Simulation summary

1. AsBi3La4O4Ti2Zn2 (Fmm2): DFT (PBEsol) formation energy -1.7 eV per atom
2. ordered Hg0.75Zn0.125Cd0.125Te (P1): DFT (PBEsol) formation energy -0.2 eV per atom
3. ordered KTa0.5Nb0.5O3 (I4mm): DFT-LDA formation energy -3.2 eV per atom
4. AsMgPSi (I212121): HSE06 hybrid DFT formation energy -0.4 eV per atom
5. AgBrCl5Cs2Cu (Fmm2): SevenNet-l3i5 (machine-learned potential) formation energy -1.1 eV per atom
6. ordered Bi2Sn0.5Si0.5O5 (Cm): LAK (remark: doubtful: it includes the strain energy of another functional's geometry) formation energy -1.8 eV per atom
7. ordered Ag2ZnSn0.5Si0.5O4 (P1): DFT (PBEsol) formation energy -1.2 eV per atom
8. ordered Hf0.25Zr0.75N (C2/m): optB88-vdW (remark: doubtful: it includes the strain energy of another functional's geometry) formation energy -2.0 eV per atom
9. AuCuGe2Sr (I-4m2): DFT (PBEsol) formation energy -0.5 eV per atom
10. Cu2HfPd5 (I4/mmm): N12 (remark: doubtful: it includes the strain energy of another functional's geometry) formation energy -0.5 eV per atom
11. Pt3Cu4 (R3): MACE-MPA-0 (machine-learned potential) formation energy -0.1 eV per atom
12. AsMnRh (P63mc): DFT (PBEsol) formation energy -0.2 eV per atom
13. GdFeO3-type O3VY: DFT (PBEsol) formation energy -3.0 eV per atom
14. Pt9TiZr2 (P-3m1): DFT (PBEsol) formation energy -1.0 eV per atom
15. MoNbO5 (P4/nmm): MS0 formation energy -2.4 eV per atom
16. ordered AgInS1.5Te0.5 (C2): optB88-vdW (remark: doubtful: it includes the strain energy of another functional's geometry) formation energy -0.4 eV per atom
17. NZn3Zr3 (Fd-3m): MACE-MPA-0 (machine-learned potential) formation energy -0.8 eV per atom
18. I2SSb2Se (Pm), freestanding sheet, 1 ML: rVV10 formation energy -0.4 eV per atom
19. KNaTl2O2 (Cm): HSE06 hybrid DFT formation energy -0.9 eV per atom
20. GeSi5 (Pmn21): DFT (PBEsol) formation energy 0.0 eV per atom
21. CdCu2O4 (Fd-3m): DFT-LDA (remark: doubtful: it includes the strain energy of another functional's geometry) formation energy -0.9 eV per atom
22. ordered Sr0.5Ca0.5BiO3 (R3): HSE06 hybrid DFT formation energy -1.8 eV per atom
23. BaO3PtSr (C2/m): HSE06 hybrid DFT formation energy -2.1 eV per atom
24. BaPtSr (F-43m): r2SCAN meta-GGA formation energy -0.7 eV per atom